## monoclinic zirconia, cobalt at the zirconium position, charge 0, spin 5/2, about C1 symmetry, nucleus: Zr with 7 O at 2.05 to 2.26 Å, 3.8 Å from the atom with the most spin
PBEsol on HSE06 geometries results
net spin on the atom (in its Voronoi cell): 0.013 electrons

## H2* → 2 H* on ethylbenzene-precovered Ru(10-15) (2.4 PhEt nm⁻²), 1.69 nm² cell, PhEt: ethylbenzene
harmonic transition-state theory on optB88-vdW//rev-vdW-DF2 results
remark: the same calculation in rev-vdW-DF2 missed its lab check on clean surfaces' barriers; getting through the layer probably has a higher barrier; no saddle, as the path falls straight to the products
log10 of the backward rate constant in s⁻¹ (300 °C, per site at unit coverages): 3.0
log10 of the reaction probability per collision from the gas (300 °C, if the layer doesn't block it): -1.9

## baddeleyite-type hafnium oxide, tungsten at the hafnium position complexed with magnesium at the hafnium position, charge 0
r2SCAN results
Bader charge of O (one atom 3.1 Å from the defect's centre): -1.30 e
Bader charge of O (one atom 3.3 Å from the defect's centre): -1.28 e
Bader charge of O (one atom 3.4 Å from the defect's centre): -1.38 e
Bader charge of O (one atom 3.8 Å from the defect's centre): -1.30 e
Bader charge of O (one atom 3.9 Å from the defect's centre): -1.35 e
Bader charge of Hf (mean over 2 atoms 4.4 Å from the defect's centre): 2.65 e

## WO(C6H6)* fragmentation step giving WO* + C6H6* on an W(110) slab
harmonic transition-state theory on optB88-vdW//rev-vdW-DF2 results
remark: the same calculation in rev-vdW-DF2 missed its lab check on barriers; an adsorbate's ring lies on the surface, and has nearly left its metal
log10 of the forward rate constant in s⁻¹ (200 °C): 4.8
log10 of the forward rate constant in s⁻¹ (300 °C): 6.3
log10 of the forward rate constant in s⁻¹ (400 °C): 7.4

## clean C54 TiSi2(001) surface, surface Si atom (bonded to Si and 4 Ti, and to Mo of the adsorbate; 0.1 Å below the adsorbate-free surface's top heavy atom) beside intact adsorbed MoOCl4, coverage 0.64 per nm²
r2SCAN ΔSCF on r2SCAN+rVV10 geometries results
remark: its lab check passed, but had no case like this; the thin slab distorts; the surface is metastable, as it has a lower form; partly dissociated, with a bond stretched by over 18%; at best metastable, as a reacted form is lower
core-level Si 2p3/2 binding energy (from the Fermi level, calibrated to one measured line): 99.13 eV
core-level Si 2p3/2 binding-energy shift (relative to the substrate's own line): 0.15 eV
initial-state part of the Si 2p3/2 shift (relative to the substrate's own line): 0.16 eV
final-state (screening) part of the Si 2p3/2 shift (relative to the substrate's own line): -0.01 eV

## gaseous TiF4(NH3), name: amminetetrafluorotitanium
G0W0@ωB97X-D3(BJ)//ωB97X-D3(BJ) results
remark: not checked against measurements
binding energy of occupied level 1 (counted from the highest, with levels of like energy grouped): 13.0 eV
binding energy of occupied level 2 (counted from the highest, with levels of like energy grouped): 14.2 eV
binding energy of occupied level 3 (counted from the highest, with levels of like energy grouped): 14.6 eV
binding energy of occupied level 4 (counted from the highest, with levels of like energy grouped): 15.1 eV
binding energy of occupied level 5 (counted from the highest, with levels of like energy grouped): 15.7 eV
binding energy of occupied level 6 (counted from the highest, with levels of like energy grouped): 16.0 eV

## amorphous phase of In-Ga-Zn-O with 1:2:1 cation stoichiometry, Ga atom (bonded to 4 O; 2.53 Å from the defect) at interstitial H (charge -1; as H on metal; nearest metals In at 1.7 Å, Ga at 2.5 Å, Ga at 3.1 Å, Ga at 3.1 Å and In at 3.2 Å)
r2SCAN results
remark: such values missed their lab check; a learned potential made the glass; usually not the lowest form at this charge
quadrupole coupling C_Q of ⁷¹Ga: -18.7 MHz
field-gradient asymmetry η: 0.38

## second transition state in the aqueous cleavage of the Si-O bond of Si(NH2)3-OSiH3 (a cluster model of silicon oxynitride) by H2F3⁻, 3 further explicit waters, etchant at 1 mol/L, associative path; at this point: 2 H transfers
B3LYP-D4/C-PCM results
Si-O distance (bond to the leaving group): 1.684 Å
magnitude of the imaginary frequency: 1014 cm-1

## Si(100)-(2×1):F with F–Si–Si–F dimers, N atom (in C2H6N; bonded to 2 C, and to Si of the surface) of reacted Ti(NMe2)4 (split into C6H18FN3Ti (with F from the slab, with no bond to the surface) and C2H6N (on Si)), coverage 0.85 per nm²
HSE06 ΔSCF on r2SCAN+rVV10 geometries results
remark: its lab check passed, but had no case like this; other products may be lower
core-level N 1s binding energy (from the vacuum level of the adsorbate-free surface, calibrated to one measured line): 404.27 eV

## NiSi (nickel monosilicide) (#62), defect pair formed by two off-centre C-on-Ni substitutionals, MnP type structure, 96-site supercell, 2.78 Å apart, on lattice sites 2.65 Å apart, sharing no host neighbours, one C beside 3 Si and 1 Ni, one C beside 4 Si
r2SCAN results
displacement of C off the lattice site (the lower of its 2 distinct values): 0.97 Å
displacement of C off the lattice site (the higher of its 2 distinct values): 1.03 Å

## clean GaN(10-10), surface Ga atom (bonded to 3 N, and to O of the adsorbate; level with the adsorbate-free surface's top heavy atom; Ga-N 1.85 to 1.98 Å, Ga-adsorbate O 1.89 Å) beside reacted hexafluoroacetylacetone (enol) (split into C5HF6O2 (on Ga and N) and H (on N)), coverage 1.01 per nm²
HSE06 ΔSCF on r2SCAN+rVV10 geometries results
remark: its lab check passed, but had no case like this; its calibration, in a metal, may not carry over; other products may be lower
core-level Ga 2p3/2 binding energy (from the vacuum level of the adsorbate-free surface, calibrated to one measured line): 1121.57 eV

## free-standing (100)-cut slab of CaF₂-type CeO2 (Fm-3m) containing 6 cation planes, in-plane lattice relaxed, with areas as cut, bare
one-shot HSE06 on r2SCAN+rVV10 orbitals and geometries results
remark: not checked against measurements; the k-mesh can miss a band edge
ionisation energy (mean of both faces): 8.05 eV

## Si at the Σ11 (332)[1-10] symmetric tilt grain boundary in fcc Cu, one solute atom per 1.20 nm²
PBEsol results
remark: only its sign in r2SCAN was checked against measurements
Rice-Wang change in the work of separation per solute atom (negative if embrittling) (solute left where the cleavage finds it): -0.18 eV

## amorphous SiO2 with 4.1 OH per nm², band of the N-C stretch of CH2 bonded to C and N (mixed with the rock of CH3 bonded to C; C-C stretch of CH3 bonded to C; the 3rd highest in wavenumber of 3 such; one mode per cell) at the reacting site before the step O-H* + O-Hf(NEtMe)3* → (O)2Hf(NEtMe)2* + HNEtMe (earlier: Hf(NEtMe)4 binds at O-H and loses NEtMe as HNEtMe), 1.5 nm² cell
r2SCAN+rVV10 results
remark: not checked against measurements; one small patch, and a learned potential made the glass
infrared intensity (per cell, field normal to the surface): 0.4 km/mol

## clean Rh(111) surface, C atom (in CO; bonded to O, and to Rh of the surface) of reacted Cr(CO)6 (split into C4CrO4 (on Rh) and 2 × CO (on Rh)), coverage 1.01 per nm²
r2SCAN on r2SCAN+rVV10 geometries results
remark: other products may be lower
Bader charge of C (ground state): 1.00 e
Bader charge of C (with the core hole, counting its charge): 0.32 e
adsorbate's gain of Bader electrons with the core hole (which overstates the charge transfer): 1.12

## In-Ga-O in the amorphous phase (In:Ga at. ratio 2:1), O vacancy holding one H (charge -1; with two electrons trapped on metals)
r2SCAN results
remark: not checked against measurements; a learned potential made the glass; with the core hole its sign may differ; most sites may ionize in a larger cell; some sites aren't minima in HSE06; some sites include a lasting rearrangement of the glass; most sites are probably less stable than at charge +1
scatter (1σ) of the initial-state O 1s binding-energy shift (among 23 sites, each averaged over the O within 4 Å of the defect, relative to the same atoms without it): 0.12 eV

## bixbyite indium oxide (#206), fluorine interstitial complexed with magnesium at the indium position, charge -1, spin 1/2, on the In site with 6 O at a mean 2.18 Å, about C1 symmetry, nucleus: In with 5 O at 2.12 to 2.20 Å and 1 F at 2.13 Å, 3.11 Å from the atom with the most spin
r2SCAN on HSE06 geometries results
remark: a lower, rearranged state exists
quadrupole coupling eQVzz/h of ¹¹⁵In: 220 MHz
net spin on the atom (in its Voronoi cell): -0.002 electrons

## 2×2 adatom structure of clean Ge(111), reaction SnH4(g) → SnH3* + H* (dissociative adsorption; SnH3 goes to the Ge rest atom and H to the Ge adatom) at an adatom and the nearest rest atom (bare Ge and bare Ge), 1.66 nm² cell
HSE06-D3(BJ)//r2SCAN+rVV10 results
remark: r2SCAN+rVV10 missed its lab check on barriers; a barrierless path may exist; a lower path may exist
activation barrier (from the adsorbed state): 0.49 eV
transition-state energy (relative to the separated reactants): 0.03 eV
reverse barrier: 1.55 eV
overall barrier (largest rise from any state to a later one): 0.49 eV

## zincblende gallium arsenide, tantalum interstitial, charge +2, spin 3/2, about Td symmetry, nucleus: Ga with 4 As at 2.44 to 2.48 Å, 4.72 Å from the atom with the most spin, mean of 12 alike
HSE06 results
remark: the isotropic part lacks core polarization
isotropic ⁶⁹Ga hyperfine coupling a: 7.49 MHz
axial ⁶⁹Ga hyperfine coupling b (A∥ = a + 2b): 0.49 MHz

## In-Ga-O in the amorphous phase (In:Ga at. ratio 1:2), O atom (bonded to 2 In and 2 Ga; 3.08 Å from the defect) at interstitial H (charge -1; as H on metal; nearest metals In at 1.7 Å, In at 2.3 Å, Ga at 3.0 Å, In at 3.1 Å and Ga at 3.1 Å)
r2SCAN results
remark: such values missed their lab check; a learned potential made the glass; usually not the lowest form at this charge
quadrupole coupling C_Q of ¹⁷O: -3.36 MHz
field-gradient asymmetry η: 0.59

## splitting of surface-bound HCOOH into surface-bound HCOO and one hydrogen adatom on iridium (111) precovered with methylcyclopentadienyl at an areal density of 1.9 nm⁻², 1.61 nm² cell
harmonic transition-state theory on rev-vdW-DF2 results
remark: this method missed its lab check on clean surfaces' barriers
log10 of the forward rate constant in s⁻¹ (200 °C): 12.4
log10 of the forward rate constant in s⁻¹ (300 °C): 12.4
log10 of the forward rate constant in s⁻¹ (400 °C): 12.5
log10 of the backward rate constant in s⁻¹ (300 °C, per site at unit coverages): 7.2

## monoclinic gallium oxide, oxygen vacancy complexed with carbon at the oxygen position, on the O site with 3 Ga neighbours at a mean 1.91 Å and the O site with 4 Ga neighbours at a mean 2.01 Å, net spin 0 μB at charge 0 and 1 μB at charge -1
HISS + one-dimensional multiphonon theory with HSE06 coupling results
remark: one charge is never the lowest (negative U); one vibration describes it poorly; such values missed their lab check badly, and real capture can be far faster
direct multiphonon capture cross-section at 300 K (electron capture at charge 0): 2.8e-19 cm²

## gas-phase abstraction Rh(acac)(cod) + CH3 → Rh(cyclo[CH2CH2CHCHCH2CHCHCH])(acac) + CH4, acac: acetylacetonate, cod: 1,5-cyclooctadiene
transition-state theory with Eckart tunneling on ωB97M-V//ωB97X-D3(BJ) results
remark: not checked against measurements
log10 of the reaction probability per collision (100 °C, high-pressure limit): -8.2
log10 of the reaction probability per collision (200 °C, high-pressure limit): -7.4
log10 of the reaction probability per collision (300 °C, high-pressure limit): -6.8
log10 of the reaction probability per collision (400 °C, high-pressure limit): -6.4

## O diffusion along the coherent interface of Cu(111) with two sheets of h-BN, matched at 1:1 surface cells, rotated by 0°, BN strained by 0.7% and 0.7%
r2SCAN+rVV10 results
remark: the same calculation in r2SCAN missed its lab check; an idealized interface
energy of the substitutional O above the most stable state of O there: 1.17 eV
energy of the interstitial O above the most stable state of O there: 0.00 eV

## amorphous In-Ga-Zn oxide (In:Ga:Zn = 3:2:1), O atom (neighbours Ga at 1.88 Å (which has 4 O), Ga at 1.93 Å (4 O), In at 2.13 Å (6 O); 1.45 Å from the defect) at an O vacancy (charge +2; the missing O was bonded to 1 In and 2 Ga; nearest metals Ga at 1.7 Å, In at 2.3 Å, Ga at 2.9 Å, Ga at 3.0 Å and In at 3.5 Å)
r2SCAN results
remark: such values missed their lab check; a learned potential made the glass
quadrupole coupling C_Q of ¹⁷O: 6.35 MHz
field-gradient asymmetry η: 0.54

## reaction Al(CH3CH(CH2)CH3)3* → Al(CH3CH(CH2)CH3)2* + CH3CH(CH2)CH3* on Al-terminated θ-CuAl2(001) precovered with 1.6 hfac per nm², 1.83 nm² cell, hfac: hexafluoroacetylacetonate
harmonic transition-state theory on r2SCAN+rVV10//rev-vdW-DF2 results
remark: the same calculation in rev-vdW-DF2 missed its lab check on clean surfaces' barriers; the surface itself rearranges; it may split as it lands; the barrier may be far too high, as the top wasn't joined to the reactant; no saddle, as the path falls straight to the products; may be too fast, as any rise to the separated fragments isn't counted
log10 of the forward rate constant in s⁻¹ (200 °C): 9.1
log10 of the forward rate constant in s⁻¹ (300 °C): 9.3
log10 of the forward rate constant in s⁻¹ (400 °C): 9.4

## the reaction PtF6* + B* → PtF5* + BF* on Pt(111)
harmonic transition-state theory on rev-vdW-DF2 results
remark: this method missed its lab check on barriers
log10 of the forward rate constant in s⁻¹ (200 °C, per site at unit coverages): 8.5
log10 of the forward rate constant in s⁻¹ (300 °C, per site at unit coverages): 9.2
log10 of the forward rate constant in s⁻¹ (400 °C, per site at unit coverages): 9.8
log10 of the backward rate constant in s⁻¹ (300 °C, per site at unit coverages): -17.3

## the reactant complex of the gas-phase protolysis Ti(OH)3Cl + H2O → Ti(OH)4 + HCl, singlet
r2SCAN-D4//ωB97X-D3(BJ) results
remark: not checked against measurements
enthalpy at 298 K relative to the separated reactants: -39.6 kJ/mol

## amorphous Si2N2O surface with 1.7 NH2/nm², 3.4 OH/nm² and 3.4 NH/nm², etch step (*O)SiF3 + HCl(g) → *OH + SiClF3(g) (HCl breaking the last Si-O back bond; once the site has reacted with 2 HF; the site also has a dative bond to *NH2), at the Si that starts bonded to F at 1.64, F at 1.64, F at 1.67, N at 1.75 and O at 1.77 Å, whose 1.77 Å bond breaks, 1.18 nm² cell
RPBE//r2SCAN+rVV10 results
remark: not checked against measurements; its edge-sharing tetrahedra may be unusually reactive; one patch of a glass that a learned potential made; one site of one small amorphous model; the reference surface relaxed to a lower form; the surface is metastable, as it has a lower form
reaction energy (from the separated reactants to the separated products): -0.78 eV

## In-Zn-O in the amorphous phase (In:Zn at. ratio 5:1), O atom (bonded to 4 In; 2.58 Å from the defect) at an O vacancy (charge +2; the missing O was bonded to 3 In; nearest metals In at 2.3 Å, In at 2.5 Å, In at 3.2 Å, In at 3.6 Å and In at 3.7 Å)
r2SCAN results
remark: not checked against measurements; a learned potential made the glass; includes a lasting rearrangement of the glass; without the cell's charged background, about 0.2 eV higher per unit of positive charge; with the core hole its sign may differ
initial-state O 1s binding-energy shift (relative to its element's mean in the defect-free film): 0.55 eV
initial-state O 1s binding-energy shift (relative to the same atom without the defect): 0.06 eV

## Ge(001)–Al2O3 interface, Ge dangling bond (backed by three Ge) with added F (charge 0; 0.1 Å into the amorphous Al2O3 from the interface; nearest its centre are F at 1.0 Å, Ge at 1.0 Å and O at 2.0 Å) in a stack
PBEsol on HSE06 geometries results
remark: atoms' shifts narrowly missed their lab check; one small model of the interface; includes a wider rearrangement of the stack
initial-state Ge 2p binding-energy shift caused by the defect (one atom 1.0 Å from the defect's centre): 0.77 eV
initial-state O 1s binding-energy shift caused by the defect (one atom 2.0 Å from the defect's centre): 2.29 eV
initial-state Ge 2p binding-energy shift caused by the defect (one atom 2.6 Å from the defect's centre): 0.04 eV
initial-state Al 2p binding-energy shift caused by the defect (one atom 2.6 Å from the defect's centre): 0.11 eV
initial-state O 1s binding-energy shift caused by the defect (one atom 2.7 Å from the defect's centre): -0.09 eV
initial-state Ge 2p binding-energy shift caused by the defect (one atom 2.8 Å from the defect's centre): 0.07 eV

## MoP (molybdenum phosphide) (#187), Hf dissolved, rich limits set by the pure elements or spontaneous vacancies, ignoring other compounds
optB86b-vdW on r2SCAN geometries results
remark: the same calculation in r2SCAN missed its lab check; this route is in doubt
equilibrium activation energy of diffusion by Mo vacancies, from its most stable site (Mo-rich): 6.19 eV
equilibrium activation energy of diffusion by Mo vacancies, from its most stable site (P-rich): 4.82 eV